Q: What does ωB97X-D3(BJ) give for gaseous Si(iBu)Cl3⁻ (doublet, anion of: trichloro(isobutyl)silane)?
A: The max. bond angle Cl-Si-Cl is 158 °.

Q: What does rev-vdW-DF2 give for adsorbed CN on Cu(111)?
A: The net adsorbate charge (Bader partitioning of the electron density) is -0.59 e, the work-function difference between the surface with and without the adsorbate, one adsorbate per 0.9 nm² is 0.69 eV and the highest harmonic wavenumber of the adsorbate is 1990 cm⁻¹.

Q: What does LAK on r2SCAN geometries give for an O atom (bonded to 2 In, 1 Ga and 1 Zn; 3.72 Å from the defect) at interstitial H (charge -1; as H on metal; nearest metals Ga at 1.6 Å, Ga at 2.0 Å, Ga at 2.8 Å, Zn at 3.3 Å and In at 3.4 Å) in amorphous InGaZnO4 with a low mass density of 4.75 g cm⁻³ (remark: such values missed their lab check; a learned potential made the glass; usually not the lowest form at this charge)?
A: The electric quadrupole coupling constant C_Q of the O-17 nucleus is -1.22 MHz.

Q: What does RPBE//rev-vdW-DF2 give for the breakdown of adsorbed Al(CH3CH(CH2)CH3)2F into surface-bound Al(CH3CH(CH2)CH3)F and CH3CH(CH2)CH3 fragments on the aluminum-terminated (110) face of Al3Ta (remark: this method puts whole depositions too far uphill)?
A: The reaction energy with each species adsorbed separately is -0.02 eV.

Q: What does r2SCAN+rVV10 give for perovskite-type CaTiO3 in which hafnium replaces 1 of the titanium atoms in 8 formula units (fully relaxed, space group P1) (remark: not checked against measurements)?
A: The mean bond distance around Ca is 2.458 Å, the shortest Ca–X bond (X = any bonded atom) is 2.293 Å, the effective coordination number (ECN) of calcium is 7.4, the maximum Ca displacement from the ideal position is 0.29 Å, the mean bond distance around Ti is 1.954 Å and the shortest Ti–X bond (X = any bonded atom) is 1.890 Å.

Q: What does r2SCAN ΔSCF on r2SCAN+rVV10 geometries give for a Zr atom (bonded to 4 Cl, and to 2 O of the surface) of intact adsorbed ZrCl4 on amorphous SiO2 with a surface Si-CH3 density of 4.1 nm⁻² (coverage 0.69 × 10¹⁴ cm⁻²) (remark: its lab check passed, but had no case like this; one small patch, and a learned potential made the glass; its calibration, in a metal, may not carry over; at best metastable, as a reacted form is lower; less sure for a transition metal in a compound)?
A: The EB(Zr 3d5/2) (adsorbate-free surface E_vac = 0, calibrated to one experimental line) is 187.39 eV.

Q: What does r2SCAN+rVV10 give for a free-standing (001) film of 4 cation layers cut from polar orthorhombic (Pca21) Hf0.5Zr0.5O2 (polar axis c, Hf and Zr in alternate planes, in-plane lattice relaxed, with areas as cut, bare, faces named by its polarization as cut) (remark: not checked against measurements; the film left that phase as it relaxed, and what it became depends on the search)?
A: The lower principal in-plane strain from the bulk's lattice (positive if tensile) is -8.29 %, the higher principal in-plane strain from the bulk's lattice (positive if tensile) is 7.05 % and the energy gained by relaxing the in-plane lattice is 235.8 meV per cation.

Q: What does DFT (PBEsol) give for the solute Co on the (110) surface of Mo (space group Im-3m) (non-reconstructed (5 4 -1) slab, steps ∥ [1-11], 11.5 Å terraces, 8.1 Å of step per Co atom, E = 0 for Co occupying a first-layer Mo lattice site at the terrace center) (remark: not checked against measurements)?
A: The site energy for substitution of a step-edge Mo atom is -0.31 eV, the site energy of the solute embedded in the lower terrace in place of a top-layer molybdenum atom at the step foot is 0.47 eV, the site energy as a step-attached adatom (extra Mo atom referenced to the bulk) is -0.02 eV and the energy of the terrace adatom site, with the extra Mo atom at its bulk chemical potential is 0.46 eV.

Task: estimate the transition-state theory on HSE06-D3(BJ)//r2SCAN+rVV10 (no better than guessing on published processes) result for the initial uptake of MoO2Cl2 with no inhibitor on Si(100)-(2×1), with one Cl on each dimer atom versus amorphous HfO2 with 6.7 OH per nm² (precursor at 10 Pa) (remark: r2SCAN+rVV10 missed its lab check on sticking probabilities; first steps on ideal surfaces, not a film's selectivity; one patch of a glass that a learned potential made; the limits are for a further step that takes 1 s or no time; this approach missed its lab check on selectivity).
Answer: log10(uptake rate on Cl-terminated Si / uptake rate on HfO2) at 250 °C (lower bound) -13.7, log10(uptake rate on Cl-terminated Si / uptake rate on HfO2) at 400 °C (lower bound) -14.6, log10(uptake rate on Cl-terminated Si / uptake rate on HfO2) at 550 °C (lower bound) -15.2, high end of the range of log10(rate of uptake on Si with Cl termination / rate on HfO2) at 250 °C -7.4, high end of the range of log10(rate of uptake on Si with Cl termination / rate on HfO2) at 400 °C -6.9 and high end of the range of log10(rate of uptake on Si with Cl termination / rate on HfO2) at 550 °C -6.5

Q: What does HISS give for interstitial O near the interface of SiO2 on Si(001) under 1.5% biaxial compression (0.1 Å into the Si from interface 1, bonded to 2 Si at charge 0, bonded to 2 Si at charge -2, Fermi level at the VBM of Si, against O2 molecules) (remark: one site in one model; not checked against measurements)?
A: The formation energy of the defect with charge q = 0 is -4.20 eV and the formation energy of the defect with charge q = -2 is 1.18 eV.

Q: What does HSE06 hybrid DFT give for interstitial C near the interface of SiO2 on the polar faces of 4H-SiC (2.4 Å into the 4H-SiC from interface 2, the C face, (000-1), of 4H-SiC against SiO2, bonded to 2 C at charge +2, bonded to 2 C + 2 Si at charge -2) (remark: one site in one model; this method missed its lab check)?
A: The defect level (+2/+1) above EV of 4H-SiC is 1.12 eV, the energy of the 4H-SiC CBM above the +2/+1 transition level is 2.01 eV, the (+2/+1) charge transition level above the a-SiO2 VBM is 3.51 eV, the E_CBM(a-SiO2) − ε(+2/+1) is 3.97 eV, the defect level (+1/0) above EV of 4H-SiC is 1.35 eV and the energy of the 4H-SiC CBM above the +1/0 transition level is 1.79 eV.

Q: What does PBE0-D3(BJ) give for gaseous YF3?
A: The molecular dipole is 0.00 D, the HOMO level is -10.54 eV, the calculated HOMO-LUMO energy gap is 8.27 eV, the E_ZPVE is 12.4 kJ/mol, the standard entropy S° at 298 K is 311 J/(mol K) and the harmonic wavenumber of the strongest infrared band is 589 cm⁻¹.

Task: estimate the optB88-vdW//rev-vdW-DF2 result for the elementary step CH3C(CH2)C(CH3)CH2O* + O* → CH3C(CH2)C(CH3)CHO* + OH* on Ru(10-15) (remark: the same calculation in rev-vdW-DF2 missed its lab check).
Answer: transition-state energy relative to the separately adsorbed reactants 1.83 eV

Task: estimate the harmonic transition-state theory on rev-vdW-DF2 result for the reaction CH2NC* → CH2* + CN* on Mo/N-terminated β-Mo2N(001) (remark: this method missed its lab check on barriers; the program warned about an electronic state).
Answer: log10 kf(200 °C) in s⁻¹ 1.9, log10 kf(300 °C) in s⁻¹ 4.0 and log10 kf(400 °C) in s⁻¹ 5.4

Task: estimate the r2SCAN meta-GGA result for interstitial H next to interstitial O in bixbyite In2O3 (space group Ia-3) (in its lowest form at each charge) (remark: not checked against measurements).
Answer: lowest diagonal component of the elastic dipole tensor in its principal axes, for charge state +1 and a Fermi level at the valence band edge (positive if it swells the crystal) 9.4 eV, intermediate principal value of the elastic dipole tensor (positive = expansive) for charge state +1, Fermi level at the VBM 11.9 eV and maximum eigenvalue of the elastic dipole tensor Pij for q = +1 and EF = E_VBM (positive = expansive) 15.3 eV

Task: estimate the r2SCAN meta-GGA result for a free-standing 0.64 nm diameter [111] nanowire of RhSi (space group P2_13) (periodic Rh10Si10 cell of 20 atoms, current parallel to the wire, at 300 K) (remark: not checked against measurements; gapped, so only thermal carriers conduct and the value is very unsure).
Answer: conductance in the ballistic limit 0.163 G₀, area-normalized ballistic conductance 0.0399 ×10¹⁵ S/m², per-area ballistic conductance ratio (G/A)/(G/A)_bulk 0.400 and ratio of electrical conductivity to that of the bulk for a common constant relaxation time 0.205

Q: What does DD-r2SCAN give for Ru at an interstitial site in sapphire (Al2O3) (global-minimum configuration found for each charge state) (remark: not checked against measurements)?
A: The triple donor level (+2/+3) above Ev is 2.87 eV, the pressure dependence of the (+3/+2) level above EV, d(ET − EV)/dP is -22 meV/GPa and the pressure coefficient of the depth of the (+3/+2) charge transition level below the conduction band edge is 72 meV/GPa.

Q: What does rev-vdW-DF2 give for Ti(CH3CH(CH3)O)3(CH3C(CH3)O) adsorbed on N/Ti-terminated TiN(100)?
A: The shortest Ti–N bond length between adsorbate and surface is 2.02 Å, the minimum Ti(ads)-Ti(surf) bond distance is 2.96 Å, the shortest O–Ti bond length between adsorbate and surface is 2.03 Å, the shortest C–Ti bond length between adsorbate and surface is 2.53 Å, the r_max(C–C), adsorbate-internal bonds is 1.53 Å and the longest Ti-O bond length in the adsorbate is 2.04 Å.

Q: What does ωB97M(2)//PBE0-D3(BJ) give for the gas-phase reaction P(OMe)3 → PH(OMe)2 + HCHO (remark: not checked against measurements)?
A: The Δ‡H at 298 K (one step) is 273.6 kJ/mol.

Q: What does PBEsol on rescaled r2SCAN geometries (VASP) give for C on Sb's site at the intrinsic stacking fault on (111) in InSb (space group F-43m) (net charge -1 e) (remark: not checked against measurements; the reference site may not be converged; uncertain by about 0.005 eV from the potential step across the fault)?
A: The dopant segregation energy at the site closest to the fault plane, taken from the side of the polar fault with the lower dopant energy, negative values meaning segregation is favored is 0.055 eV and the minimum segregation energy over sites near the planar fault, for the side of the polar fault on which the defect has the lower energy, negative if bound to the fault is 0.026 eV.

Q: What does r2SCAN ΔSCF on r2SCAN+rVV10 geometries give for an O atom (in a molecule with no bond to the surface; bonded to C; accepting an H bond from O) of intact adsorbed acetic acid on Si(100)-(2×1), with one OH and one H on each dimer, and every OH on the same side of the row (coverage 0.85 per nm²) (remark: at best metastable, as a reacted form is lower)?
A: The EB(O 1s) (adsorbate-free surface E_vac = 0, calibrated to one experimental line) is 536.64 eV.

Q: What does B2GP-PLYP-D3(BJ)//ωB97X-D3(BJ) give for the vapor-phase elimination of atomic Cl from GeCl3(NC4H8) to give GeCl2(NC4H8) (ligand: pyrrolidino) (remark: not checked against measurements)?
A: The bond dissociation energy at 0 K is 3.79 eV.

Q: What does PBE0-D3(BJ)//ωB97X-D3(BJ) give for the gas-phase dissociation InFBr2 → InFBr + Br (remark: not checked against measurements)?
A: The bond dissociation energy at 0 K is 3.09 eV.

Task: estimate the scalar-relativistic CCSD(T) result for an isolated pair of neutral Pd and Hg atoms (lowest electronic state found, head-on collision, by centre-of-mass energy) (remark: not checked against measurements).
Answer: distance of closest approach at 1 eV 2.119 Å, distance of closest approach at 3 eV 1.985 Å, distance of closest approach at 10 eV 1.773 Å, distance of closest approach at 30 eV 1.540 Å, distance of closest approach at 100 eV 1.258 Å and distance of closest approach at 300 eV 0.999 Å